Computed values

r²SCAN ΔSCF on r²SCAN+rVV10 geometries predicts that an F atom (bonded to C, and to Hf of the surface) of intact adsorbed CHF3 on bare m-HfO2(-111) surface (coverage 0.76 per nm²) (remark: not checked against measurements) has a F 1s BE shift (reference: F attached to C in CHF3 vapor) of -0.72 eV, a ΔBE_initial(F 1s) vs. F bonded to C in CHF3(g) of 1.11 eV and an electronic relaxation part of the fluorine 1s XPS shift, referenced to F attached to C in CHF3 vapour of -1.83 eV.
RPBE ΔSCF on r²SCAN+rVV10 geometries gives an F atom (bonded to Ga, and to Cu of the surface; one of 2 alike) of intact adsorbed GaF3 on adsorbate-free Cu (111) facet (coverage 1.14 per nm²) (remark: not checked against measurements) a BE(F 1s) + Φ(adsorbate-free surface) − BE(F 1s, F bonded to Ga in GaF3 gas) of -4.76 eV.
HSE06 ΔSCF on r²SCAN geometries gives the F_O–Va_O pair in zircon (ZrSiO4) (charge +1, atom: F with 1 Si at 1.78 Å and 2 Zr at 2.28 to 2.48 Å, part of the defect) (remark: such values missed their lab check, which had only other elements) a F 1s core-level binding energy shift relative to substitutional F on the O site in charge state +1 of -1.15 eV.
PBEsol ΔSCF on r²SCAN+rVV10 geometries gives an F atom (bonded to Ti) of intact adsorbed TiF4 on adsorbate-free Ru (0001) facet (coverage 0.99 per nm²) (remark: not checked against measurements) a BE(F 1s) + Φ(adsorbate-free surface) − BE(F 1s, F bonded to Ti in TiF4 gas) of -3.77 eV.
PBEsol ΔSCF on r²SCAN+rVV10 geometries predicts that an F atom (bonded to Al and Ru of the surface) of reacted SF4 (split into FS (on Ru), F (on Al) and 2 × F (on Al and Ru)) on bare RuAl(110) (coverage 1.00 per nm²) (remark: not checked against measurements; other products may be lower) has a ΔEB(F 1s) + Φ(adsorbate-free surface), relative to the average over 4 F bonded to S in gaseous SF4 of -4.86 eV.
r²SCAN ΔSCF on r²SCAN+rVV10 geometries predicts that an F atom (in FXe; bonded to Xe) of reacted XeF2 (split into FXe (on O) and F (on Zn)) on fluorinated w-ZnO(10-10), 11.9 F nm⁻² (coverage 0.75 per nm²) (remark: not checked against measurements; the surface is metastable, as it has a lower form; other products may be lower; less sure, as electrons probably drifted into a level that the hole pulls down) has a F 1s BE shift (reference: F attached to Xe in XeF2 vapor) of -1.42 eV and an electronic relaxation part of the fluorine 1s XPS shift, referenced to F attached to Xe in XeF2 vapour of -2.09 eV.
r²SCAN ΔSCF predicts that the F_O–Si_Ge pair in argutite (germanium dioxide) (charge +1, atom: F with 2 Ge at 2.01 Å, 1 Si at 2.10 Å and 5 O at 2.42 to 2.58 Å, part of the defect) (remark: such values missed their lab check, which had only other elements) has a F 1s core-level binding energy shift relative to substitutional F on the O site in charge state +1 of -0.17 eV, an initial-state F 1s binding-energy shift with respect to the F_O defect with charge +1 of -0.18 eV and a F 1s XPS shift due to final-state effects (referenced to fluorine substituting for oxygen in the +1 charge state) of 0.01 eV.
r²SCAN ΔSCF on r²SCAN+rVV10 geometries gives an F atom (bonded to In of the surface) of the adsorbed product of the step WF6 → WF5* + F* on bare (110) face of InAs (coverage 0.64 per nm²) (remark: not checked against measurements; the product may have lower forms) a F 1s BE shift (reference: F attached to W in WF6 vapor) of -6.11 eV, a ΔBE_initial(F 1s) vs. F bonded to W in WF6(g) of -4.12 eV and an electronic relaxation part of the fluorine 1s XPS shift, referenced to F attached to W in WF6 vapour of -1.99 eV.
PBEsol ΔSCF on r²SCAN+rVV10 geometries predicts that an F atom (bonded to C, and to Zr of the surface) of intact adsorbed CF4 on bare m-ZrO2(-111) surface (coverage 0.75 per nm²) (remark: not checked against measurements) has a F 1s BE shift (reference: F attached to C in CF4 vapor) of -0.71 eV.
PBEsol ΔSCF on r²SCAN+rVV10 geometries predicts that an F atom (bonded to Ti of the surface) of the adsorbed product of the step WF6 → WF5* + F* on bare TiN(100) (coverage 0.86 per nm²) (remark: not checked against measurements; the program warned about the relaxation's electronic state; the product may have lower forms) has a BE(F 1s) + Φ(adsorbate-free surface) − BE(F 1s, F bonded to W in WF6 gas) of -6.54 eV.
HSE06 ΔSCF on r²SCAN+rVV10 geometries gives an F atom (in F5W; bonded to W; accepting an H bond from O; one of 4 alike) of the adsorbed product of the step O-H* + WF6 → O-WF5* + HF on (0001) face of SiC (4H polytype) bearing one OH per uppermost Si atom (coverage 1.02 per nm²) (remark: not checked against measurements; an idealized termination; the product may have lower forms; less sure, as electrons probably drifted into a level that the hole pulls down) a F 1s BE shift (reference: F attached to W in WF6 vapor) of -2.53 eV.
RPBE ΔSCF on r²SCAN+rVV10 geometries gives an F atom (bonded to C; one of 6 alike) of intact adsorbed hexafluoroacetylacetone (enol) on Ir(111) with one fcc-bound O atom per four top-layer Ir atoms (2×2 periodicity) (coverage 0.98 per nm²) (remark: not checked against measurements; a bond of the surface opens) a core-level F 1s binding-energy shift (relative to F bonded to C in gaseous Hhfac, a mean over 6 such atoms, after adding the adsorbate-free surface's work function) of -2.01 eV.
PBEsol ΔSCF on r²SCAN+rVV10 geometries predicts that an F atom (bonded to 3 La of the surface) of reacted HF (split into F (on La) and H (on O)) on bare hexagonal La2O3(0001) (coverage 0.83 per nm²) (remark: not checked against measurements; other products may be lower; a little less sure, as it converged slowly) has a F 1s BE shift (reference: F attached to H in HF vapor) of -6.25 eV.
PBEsol ΔSCF on r²SCAN+rVV10 geometries gives an F atom (in F4W; bonded to W, and to Ta of the surface; one of 3 alike) of reacted WF6 (split into F4W (on Ta) and 2 × F (on Ta)) on adsorbate-free Ta (110) facet (coverage 0.81 per nm²) (remark: not checked against measurements; other products may be lower) a BE(F 1s) + Φ(adsorbate-free surface) − BE(F 1s, F bonded to W in WF6 gas) of -3.07 eV.
PBEsol ΔSCF on r²SCAN geometries gives the Sn_Ge–F_i pair in germanium-I (at the measured lattice, charge +1, atom: F with 1 Ge at 1.88 Å and 1 Sn at 2.08 Å, part of the defect) (remark: such values missed their lab check, which had only other elements; one k-point can split like atoms by about 0.3 eV) a F 1s XPS chemical shift vs. interstitial F (q = -1) of 3.30 eV.
HSE06 ΔSCF on r²SCAN+rVV10 geometries gives an F atom (bonded to Si of the surface; F-surface Si 1.58 Å) of reacted SF6 (split into F2S (on N) and 4 × F (on Si)) on bare β-Si3N4(0001) (coverage 0.67 per nm²) (remark: not checked against measurements; the surface is metastable, as it has a lower form; other products may be lower) a F 1s BE shift (reference: F attached to S in SF6 vapor) of -3.75 eV.
HSE06 ΔSCF on r²SCAN+rVV10 geometries predicts that an F atom (in F4H3N2W; bonded to W; accepting an H bond from O; one of 3 alike) of the adsorbed product of the step O-WF5* + N2H4 → O-WF4(NHNH2)* + HF (earlier: WF6 binds at O-H and loses F as HF) on OH-terminated α-cristobalite SiO2(101) bearing 4.9 single Si–OH groups per square nanometer (coverage 0.61 per nm²) (remark: not checked against measurements; the product may have lower forms) has a F 1s BE shift (reference: F attached to W in WF6 vapor) of -2.55 eV.
HSE06 ΔSCF on r²SCAN geometries predicts that the Va_F–Va_F pair in calcium fluoride [Fm-3m] (charge 0, atom: F with 4 Ca at 2.33 to 2.41 Å, 2.6 Å from the defect) (remark: such values missed their lab check, which had only other elements; less sure, as charge may have moved towards the hole) has a F 1s binding energy shift with respect to the pristine bulk of -0.25 eV.
HSE06 ΔSCF on r²SCAN geometries gives F on O's site next to a vacancy of La in rhombohedral LaAlO3 [R-3c] (charge -2, atom: F with 2 Al at 1.98 Å and 3 La at 2.70 to 2.93 Å, part of the defect) (remark: such values missed their lab check, which had only other elements) a F 1s core-level binding energy shift relative to substitutional F on the O site in charge state +1 of -0.78 eV.
r²SCAN ΔSCF on r²SCAN+rVV10 geometries predicts that an F atom (in a molecule with no bond to the surface; bonded to H; accepting an H bond from O, donating an H bond to O) of intact adsorbed HF on Si(100)-(2×1) slab with one OH at the same end of every dimer in a row and one H at the opposite end (coverage 0.85 per nm²) (remark: not checked against measurements; the surface is metastable, as it has a lower form) has a F 1s BE shift (reference: F attached to H in HF vapor) of -3.40 eV, a ΔBE_initial(F 1s) vs. F bonded to H in HF(g) of -0.81 eV and an electronic relaxation part of the fluorine 1s XPS shift, referenced to F attached to H in HF vapour of -2.59 eV.